clean (10-10) surface of GaN, reaction NH3(g) → NH2* + H* (dissociative adsorption; NH2 goes to the B atom and H to the N atom) at two bonded surface atoms (bare B and bare N), surface supercell of 1.32 nm² | rev-vdW-DF2//r2SCAN+rVV10 (remark: r2SCAN+rVV10 missed its lab check on barriers; a higher saddle may lie on the way) | transition-state energy (relative to the separated reactants): 0.08 eV | reverse barrier: 1.21 eV
non-crystalline SiOCN with 11 atom % H (represented by Si40O40N18C10H14), reaction Si-O + HBr → Si-Br + H-O of one molecule with one Si-O bond, lowest-lying among such bonds considered | r2SCAN+rVV10 (remark: barely checked against measurements; the glass is a bond-switching model; probably about 0.2 eV too low, to judge by coupled cluster on molecules) | transition-state energy (relative to the free gas and the empty glass): 0.29 eV
a-Ta2O5, reaction Ta-O + H2S → Ta-SH + H-O of one molecule with one Ta-O bond, site selected as typical, Ta–O distance 2.02 Å, first shell of 6 O for the attacked Ta and 2 Ta for the leaving O, Ta–O–Ta = 167° | PBE0-D3(BJ) on r2SCAN+rVV10 geometries (remark: barely checked against measurements; a learned potential made the glass; probably about 0.2 eV too low, to judge by coupled cluster on molecules; the search is unsure in glasses with a metal; the attacked bond doesn't fully break) | transition-state energy (relative to the free gas and the empty glass): 2.51 eV
a-Hf2Si2O5N2, reaction Si-O + NH3 → Si-NH2 + H-O of one molecule with one Si-O bond, one typical site, d(Si–O) = 1.59 Å, ∠Si–O–Hf = 129°, attacked Si coordination 4 O, leaving O coordination 1 Si + 1 Hf | PBE0-D3(BJ) on r2SCAN+rVV10 geometries (remark: barely checked against measurements; a learned potential made the glass; probably about 0.2 eV too low, to judge by coupled cluster on molecules; the search is unsure in glasses with a metal; the highest of 2 saddles; a higher saddle may lie on the way) | transition-state energy (relative to the free gas and the empty glass): 2.98 eV
amorphous As2Se3, reaction Se-Se + HCl → Se-Cl + H-Se of one molecule with one Se-Se bond, lowest found in a search over such bonds | PBE0-D3(BJ) on r2SCAN+rVV10 geometries (remark: barely checked against measurements; a learned potential made the glass; probably about 0.2 eV too low, to judge by coupled cluster on molecules) | transition-state energy (relative to the free gas and the empty glass): 0.70 eV
reduced-density amorphous SiO2, reaction Si-O + H2 → Si-H + H-O of one molecule with one Si-O bond, site selected as typical, Si–O distance 1.61 Å, first shell of 4 O for the attacked Si and 2 Si for the leaving O, Si–O–Si = 125° | r2SCAN on r2SCAN+rVV10 geometries (remark: barely checked against measurements; the glass is a bond-switching model; probably about 0.2 eV too low, to judge by coupled cluster on molecules; leaves out any barrier to the bond's final parting) | transition-state energy (relative to the free gas and the empty glass): 2.69 eV | activation barrier (from the molecule's lowest state beside the bond): 2.64 eV
hydrogenated amorphous silicon, with 10% H (modelled as H12Si108), reaction Si-Si + HCl → Si-Cl + H-Si of one molecule with one Si-Si bond, at one 2.41 Å bond picked as typical, with the attacked Si bonded to 4 Si, and the leaving Si to 4 Si at angles of 90°, 107° and 118° to the bond | rev-vdW-DF2 on r2SCAN+rVV10 geometries (remark: barely checked against measurements; a learned potential made the glass; other bonds change too; some cells of the glass have a lower form; probably about 0.2 eV too low, to judge by coupled cluster on molecules; the highest of 2 saddles) | transition-state energy (relative to the free gas and the empty glass): 0.35 eV
borophosphosilicate glass (BPSG) with 3 B and 2 P atoms per 14 Si atoms (Si28B6P4O75 cell), reaction B-O + HBr → B-Br + H-O of one molecule with one B-O bond, lowest-lying among such bonds considered | r2SCAN on r2SCAN+rVV10 geometries (remark: barely checked against measurements; the glass is a bond-switching model; probably about 0.2 eV too low, to judge by coupled cluster on molecules; the attacked bond doesn't fully break) | transition-state energy (relative to the free gas and the empty glass): 0.96 eV
a-ZrO2, reaction Zr-O + HBr → Zr-Br + H-O of one molecule with one Zr-O bond, scission of a representative 2.18 Å bond, with 7 O around the attacked zirconium and 3 Zr around the leaving oxygen, whose other bonds lie 102° and 103° from it | PBE0-D3(BJ) on r2SCAN+rVV10 geometries (remark: barely checked against measurements; a learned potential made the glass; other bonds change too; probably about 0.2 eV too low, to judge by coupled cluster on molecules; the search is unsure in glasses with a metal; the attacked bond doesn't fully break) | transition-state energy (relative to the free gas and the empty glass): 3.96 eV | activation barrier (from the molecule's lowest state beside the bond): 0.14 eV
amorphous SiOₓ with x = 1.75 (modelled as Si40O70), reaction Si-Si + HBr → Si-Br + H-Si of one molecule with one Si-Si bond, at one 2.35 Å bond picked as typical, with the attacked Si bonded to 3 O and 1 Si, and the leaving Si to 3 O and 1 Si at angles of 106°, 109° and 117° to the bond | PBE0-D3(BJ) on r2SCAN+rVV10 geometries (remark: barely checked against measurements; the glass is a bond-switching model; other bonds change too; probably about 0.2 eV too low, to judge by coupled cluster on molecules) | transition-state energy (relative to the free gas and the empty glass): 1.91 eV | activation barrier (from the molecule's lowest state beside the bond): 2.08 eV
hydrogenated amorphous SiC with 42 atomic percent hydrogen (simulated as Si40C44H60), reaction Si-C + H2S → Si-SH + H-C of one molecule with one Si-C bond, average of 3 typical bonds | PBE0-D3(BJ) on r2SCAN+rVV10 geometries (remark: barely checked against measurements; the glass is a bond-switching model; probably about 0.2 eV too low, to judge by coupled cluster on molecules; many such bonds gave no path) | transition-state energy (relative to the free gas and the empty glass): 3.07 eV | activation barrier (from the molecule's lowest state beside the bond): 3.00 eV
amorphous sp²-bonded BN, reaction B-N + HCl → B-Cl + H-N of one molecule with one B-N bond, at one 1.44 Å bond picked for a low transition state, with the attacked B bonded to 3 N, and the leaving N to 3 B at angles of 106° and 112° to the bond | r2SCAN+rVV10 (remark: barely checked against measurements; the glass is a bond-switching model; probably about 0.2 eV too low, to judge by coupled cluster on molecules; the highest of 2 saddles) | transition-state energy (relative to the free gas and the empty glass): -0.54 eV
Si(110), with one F on each top Si atom, etch step (*Si)SiF3 + Br(g) → *Si• + SiBrF3(g) (Br• breaking the last Si-Si back bond; once the site has reacted with 2 F2), 1.25 nm² cell | HSE06-D3(BJ)//r2SCAN+rVV10 (remark: this method missed its lab check on barriers; a lower path may exist; semilocal DFT tends to lower or remove radicals' barriers; without the halogen atom's spin-orbit coupling) | transition-state energy (relative to the separated reactants): 0.55 eV
a-ZnSnO3, reaction Zn-O + H2O → Zn-OH + H-O of one molecule with one Zn-O bond, at a representative 2.06 Å Zn–O bond, attacked Zn coordinated by 4 O, leaving O by 3 Zn and 1 Sn at 86°, 109° and 118° to the bond | PBE0-D3(BJ) on r2SCAN+rVV10 geometries (remark: barely checked against measurements; a learned potential made the glass; other bonds change too; probably about 0.2 eV too low, to judge by coupled cluster on molecules; the search is unsure in glasses with a metal) | transition-state energy (relative to the free gas and the empty glass): 1.12 eV
hydroxylated α-phase Al2O3(0001) at 15.3 bridging OH per nm², reaction O-H* + NbF5 → O-NbF4* + HF (first ligand exchange), simulation cell of area 1.37 nm² | r2SCAN+rVV10 (remark: this method missed its lab check on barriers) | transition-state energy (relative to the separated reactants): -1.25 eV | reverse barrier (from the adsorbed products): 0.95 eV | overall barrier (largest rise from any state to a later one, desorption included): 0.76 eV
amorphous Al2SiO5, reaction Al-O + H2 → Al-H + H-O of one molecule with one Al-O bond, at one 1.92 Å bond picked for a low transition state, with the attacked Al bonded to 5 O, and the leaving O to 3 Al at angles of 124° and 127° to the bond | r2SCAN+rVV10 (remark: barely checked against measurements; a learned potential made the glass; probably about 0.2 eV too low, to judge by coupled cluster on molecules; the search is unsure in glasses with a metal) | transition-state energy (relative to the free gas and the empty glass): 0.65 eV | activation barrier (from the molecule's lowest state beside the bond): 0.84 eV
a-Nb2O5, reaction Nb-O + CH3OH → Nb-OCH3 + H-O of one molecule with one Nb-O bond, site selected as typical, Nb–O distance 2.05 Å, first shell of 7 O for the attacked Nb and 2 Nb for the leaving O, Nb–O–Nb = 110° | PBE0-D3(BJ) on r2SCAN+rVV10 geometries (remark: barely checked against measurements; a learned potential made the glass; other bonds change too; probably about 0.2 eV too low, to judge by coupled cluster on molecules; the search is unsure in glasses with a metal; the attacked bond doesn't fully break) | transition-state energy (relative to the free gas and the empty glass): 1.11 eV
AlN(10-10) passivated with OH on Al and H on N, one on each top-layer atom, reaction O-H* + WF6 → O-WF5* + HF (first ligand exchange), surface supercell of 0.93 nm² | rev-vdW-DF2//r2SCAN+rVV10 (remark: r2SCAN+rVV10 missed its lab check on barriers) | transition-state energy (relative to the separated reactants): -0.65 eV | reverse barrier (from the adsorbed products): 0.38 eV
a-WO3, reaction W-O + H2 → W-H + H-O of one molecule with one W-O bond, site selected as typical, W–O distance 1.83 Å, first shell of 6 O for the attacked W and 2 W for the leaving O, W–O–W = 112° | r2SCAN on r2SCAN+rVV10 geometries (remark: barely checked against measurements; a learned potential made the glass; its cells are open ones, with large voids; probably about 0.2 eV too low, to judge by coupled cluster on molecules; the search is unsure in glasses with a metal; reducing the cations instead may be far more favourable; the attacked bond doesn't fully break) | transition-state energy (relative to the free gas and the empty glass): 1.72 eV | activation barrier (from the molecule's lowest state beside the bond): 1.74 eV
Ge(111), with one H on each top Ge atom, reaction Ge-H* + WF6 → Ge-WF5* + HF (ligand exchange on a hydrogen-ended surface), 1.25 nm² cell | HSE06-D3(BJ)//r2SCAN+rVV10 with a ωB97M-V cluster correction (remark: not checked against measurements) | transition-state energy (relative to the separated reactants): 1.56 eV | reverse barrier (from the adsorbed products): 0.95 eV
silicon-rich amorphous SiN:H containing 13 at.% hydrogen (modeled as Si52N56H16), reaction Si-Si + NH3 → Si-NH2 + H-Si of one molecule with one Si-Si bond, single representative site, bond length 2.36 Å, nearest neighbors 1 H, 2 N and 1 Si for the attacked Si and 3 N and 1 Si for the leaving Si, whose other bonds lie at 104°, 107° and 116° to the breaking bond | rev-vdW-DF2 on r2SCAN+rVV10 geometries (remark: barely checked against measurements; the glass is a bond-switching model; probably about 0.2 eV too low, to judge by coupled cluster on molecules) | transition-state energy (relative to the free gas and the empty glass): 2.26 eV | activation barrier (from the molecule's lowest state beside the bond): 1.30 eV
non-crystalline SiBCN with 8 atom % H (represented by Si28B24N54C8H10), reaction B-C + HBr → B-Br + H-C of one molecule with one B-C bond, at one 1.61 Å bond picked for a low transition state and for a low product, with the attacked B bonded to 2 N and 1 C, and the leaving C to 4 B at angles of 109°, 111° and 118° to the bond | r2SCAN on r2SCAN+rVV10 geometries (remark: barely checked against measurements; the glass is a bond-switching model; this glass's gap and easiest reactions may be those of defects; probably about 0.2 eV too low, to judge by coupled cluster on molecules) | transition-state energy (relative to the free gas and the empty glass): 1.76 eV | activation barrier (from the molecule's lowest state beside the bond): 2.16 eV
(111) surface of diamond covered with hydrogen except at the reaction site, reaction NH3(g) → NH2* + H* (dissociative adsorption) at two neighbouring top atoms (bare C and bare C), surface supercell of 0.88 nm² | ωB97M-V//r2SCAN+rVV10 (remark: r2SCAN+rVV10 missed its lab check on barriers; a spin crossing wasn't calculated; a structure isn't fully relaxed; its electronic state is in doubt) | transition-state energy (relative to the separated reactants): 0.48 eV
amorphous Si2N2O, reaction Si-O + CH3OH → Si-OCH3 + H-O of one molecule with one Si-O bond, lowest found in a search over such bonds | r2SCAN on r2SCAN+rVV10 geometries (remark: barely checked against measurements; a learned potential made the glass; probably about 0.2 eV too low, to judge by coupled cluster on molecules; the attacked bond doesn't fully break) | transition-state energy (relative to the free gas and the empty glass): 0.39 eV
amorphous Al3O3N, reaction Al-N + NH3 → Al-NH2 + H-N of one molecule with one Al-N bond, at one 1.92 Å bond picked as typical, with the attacked Al bonded to 2 O and 2 N, and the leaving N to 4 Al at angles of 100°, 101° and 113° to the bond | r2SCAN on r2SCAN+rVV10 geometries (remark: barely checked against measurements; a learned potential made the glass; other bonds change too; probably about 0.2 eV too low, to judge by coupled cluster on molecules; the search is unsure in glasses with a metal; includes a lasting rearrangement of the glass) | transition-state energy (relative to the free gas and the empty glass): 3.71 eV
a-SnO2, reaction Sn-O + NH3 → Sn-NH2 + H-O of one molecule with one Sn-O bond, for one 2.05 Å Sn–O bond chosen for its low-energy transition state, attacked Sn coordinated by 5 O, leaving O by 3 Sn, Sn–O–Sn angles 106° and 126° to that bond | r2SCAN+rVV10 (remark: barely checked against measurements; a learned potential made the glass; other bonds change too; probably about 0.2 eV too low, to judge by coupled cluster on molecules; the search is unsure in glasses with a metal; the attacked bond doesn't fully break) | transition-state energy (relative to the free gas and the empty glass): 0.12 eV
Si22C22O33H66 model of organosilicate glass (SiCOH) with a methyl-to-silicon ratio of 1, reaction Si-CH3 + CH3OH → Si-OCH3 + CH4 of one molecule with one Si-CH3 bond, lowest-lying among such bonds considered | r2SCAN on r2SCAN+rVV10 geometries (remark: barely checked against measurements; the glass is a bond-switching model; probably about 0.2 eV too low, to judge by coupled cluster on molecules) | transition-state energy (relative to the free gas and the empty glass): 1.77 eV
a-Ga2O3, reaction Ga-O + H2S → Ga-SH + H-O of one molecule with one Ga-O bond, average of 2 typical bonds | rev-vdW-DF2 on r2SCAN+rVV10 geometries (remark: barely checked against measurements; a learned potential made the glass; probably about 0.2 eV too low, to judge by coupled cluster on molecules; the search is unsure in glasses with a metal; many such bonds gave no path; the molecule may have easier ways to react; at some sites the attacked bond doesn't fully break) | transition-state energy (relative to the free gas and the empty glass): 2.48 eV
amorphous CaMgSi2O6, reaction Si-O + NH3 → Si-NH2 + H-O of one molecule with one Si-O bond, at one 1.68 Å bond picked as typical, with the attacked Si bonded to 4 O, and the leaving O to 2 Si and 1 Ca at angles of 89° and 124° to the bond | r2SCAN+rVV10 (remark: barely checked against measurements; a learned potential made the glass; other bonds change too; probably about 0.2 eV too low, to judge by coupled cluster on molecules; the search is unsure in glasses with a metal; the highest of 2 saddles; includes a lasting rearrangement of the glass) | transition-state energy (relative to the free gas and the empty glass): 1.98 eV
a-Zn2SiO4, reaction Si-O + H2 → Si-H + H-O of one molecule with one Si-O bond, at one 1.62 Å bond chosen for a low-energy saddle point, where the Si under attack has 4 O neighbours and the leaving O has 1 Si and 2 Zn, its other bonds lying at 120° and 141° to this one | r2SCAN+rVV10 (remark: barely checked against measurements; a learned potential made the glass; other bonds change too; probably about 0.2 eV too low, to judge by coupled cluster on molecules; the search is unsure in glasses with a metal; reducing the cations instead may be far more favourable; the attacked bond doesn't fully break) | transition-state energy (relative to the free gas and the empty glass): 1.39 eV | activation barrier (from the molecule's lowest state beside the bond): 0.97 eV
amorphous La2Si2O7, reaction Si-O + H2S → Si-SH + H-O of one molecule with one Si-O bond, at one 1.66 Å bond picked as typical, with the attacked Si bonded to 4 O, and the leaving O to 2 Si at an angle of 118° to the bond | r2SCAN on r2SCAN+rVV10 geometries (remark: barely checked against measurements; a learned potential made the glass; other bonds change too; probably about 0.2 eV too low, to judge by coupled cluster on molecules; the search is unsure in glasses with a metal; the highest of 2 saddles; a higher saddle may lie on the way) | transition-state energy (relative to the free gas and the empty glass): 2.84 eV
Si42C10O64 model of amorphous silicon oxycarbide containing 9 at.% carbon and no hydrogen, reaction Si-C + HCl → Si-Cl + H-C of one molecule with one Si-C bond, Si–C 1.89 Å, one bond taken as typical, target Si linked to 2 O and 2 C, outgoing C linked to 4 Si at 84°/103°/112° to the bond | PBE0-D3(BJ) on r2SCAN+rVV10 geometries (remark: barely checked against measurements; the glass is a bond-switching model; other bonds change too; probably about 0.2 eV too low, to judge by coupled cluster on molecules) | transition-state energy (relative to the free gas and the empty glass): 4.20 eV | activation barrier (from the molecule's lowest state beside the bond): 2.70 eV